r²SCAN+rVV10//rev-vdW-DF2 run on cubic dititanium carbide (remark: not checked against measurements) finished: harmonic enthalpy of formation at 298 K = -0.787 eV/atom
RPBE//rev-vdW-DF2 run on corundum vanadium(III) oxide (R3̄c) (remark: not checked against measurements; open d shells are described poorly without a U) finished: harmonic enthalpy of formation at 298 K (from solid V and O2 gas at 1 bar) = -2.071 eV/atom
rev-vdW-DF2 run on rock-salt ZrN (Fm-3m) (remark: not checked against measurements) finished: harmonic enthalpy of formation at 298 K (from solid Zr and N2 gas at 1 bar) = -1.924 eV/atom
RPBE//rev-vdW-DF2 run on anti-NiAs-type niobium mononitride (remark: not checked against measurements) finished: harmonic enthalpy of formation at 298 K (from solid Nb and N2 gas at 1 bar) = -0.928 eV/atom
RPBE//rev-vdW-DF2 run on tantalum tetraiodide (TaI₄) (P1̄) (remark: not checked against measurements) finished: harmonic enthalpy of formation at 298 K (from solid Ta and I2 gas at 1 bar) = -0.431 eV/atom
optB88-vdW//rev-vdW-DF2 run on Zr₃P (P4₂/n) (remark: not checked against measurements) finished: harmonic enthalpy of formation at 298 K (from solid Zr and black phosphorus) = -0.879 eV/atom
optB88-vdW//rev-vdW-DF2 run on RhI3 (C2/m) (remark: not checked against measurements) finished: harmonic enthalpy of formation at 298 K (from solid Rh and I2 gas at 1 bar) = -0.608 eV/atom
optB88-vdW//rev-vdW-DF2 run on ditungsten boride (W₂B) (I4/mcm) (remark: not checked against measurements) finished: harmonic enthalpy of formation at 298 K = -0.230 eV/atom
optB88-vdW//rev-vdW-DF2 run on Sc₃P (Pnma) (remark: not checked against measurements) finished: harmonic enthalpy of formation at 298 K (from solid Sc and black phosphorus) = -0.851 eV/atom
RPBE//rev-vdW-DF2 run on alane (AlH₃) (R3̄c) (remark: not checked against measurements) finished: harmonic enthalpy of formation at 298 K (from solid Al and H2 gas at 1 bar) = 0.090 eV/atom
optB88-vdW//rev-vdW-DF2 run on α-tungsten monoboride (I4₁/amd) (remark: not checked against measurements) finished: harmonic enthalpy of formation at 298 K = -0.317 eV/atom
r²SCAN+rVV10//rev-vdW-DF2 run on IrI3 (Fddd) (remark: not checked against measurements) finished: harmonic enthalpy of formation at 298 K (from solid Ir and I2 gas at 1 bar) = -0.487 eV/atom